r2SCAN run on CoAl2SeO8 (space group Cmmm) finished: formation enthalpy = -1.87 eV per atom
SevenNet-0+D3(BJ) (machine-learned potential) run on Ca3O9Sc4 (space group R3, No. 146) finished: formation enthalpy = -3.42 eV per atom
PET-OMat-S (machine-learned potential) run on CuHfZr (space group P4/mmm, No. 123) finished: formation enthalpy = -0.15 eV per atom
r2SCAN run on C2Hf4MoN3 (space group I4mm, No. 107) finished: formation enthalpy = -1.43 eV per atom
MACE-MPA-0 (machine-learned potential) run on Al4AsGaP4 (space group I-4, No. 82) finished: formation enthalpy = -0.56 eV per atom
rev-vdW-DF2 run on S3SeTaW (space group R3m, No. 160) finished: formation enthalpy = -0.95 eV per atom
r2SCAN+SOC run on AlTeZr3 (space group Cmcm, No. 63) finished: formation enthalpy = -0.46 eV per atom
LDA run on MnNi3Te2Se2 (space group Cmm2) (remark: doubtful: it includes the strain energy of another functional's geometry) finished: formation enthalpy = -0.16 eV per atom
PBEsol run on Cu2Ga3NiSc2Zr (space group Cm, No. 8) finished: formation enthalpy = -0.58 eV per atom
SevenNet-l3i5 (machine-learned potential) run on Al2AuCo2FeTi2 (space group P-4m2, No. 115) (remark: not the ground state; doubtful: it relaxed to a cell whose proportions differ from the given one's by over 8%) finished: formation enthalpy = -0.56 eV per atom
PBEsol run on Ni3Rh2 (space group Immm, No. 71) finished: formation enthalpy = 0.06 eV per atom
revTPSS run on Co4In3Sn2Sb (space group P3m1) (remark: doubtful: it includes the strain energy of another functional's geometry) finished: formation enthalpy = 0.06 eV per atom
r2SCAN+rVV10 run on CCr2In (space group R3m, No. 160) finished: formation enthalpy = 0.12 eV per atom
HSE06 run on CaSSrTe (space group R3m, No. 160) finished: formation enthalpy = -2.06 eV per atom
PBEsol run on Ga2In3Lu3Ni (space group P-62m, No. 189) finished: formation enthalpy = -0.57 eV per atom
PBEsol run on CMoNb2 (space group Cmcm, No. 63) finished: formation enthalpy = -0.08 eV per atom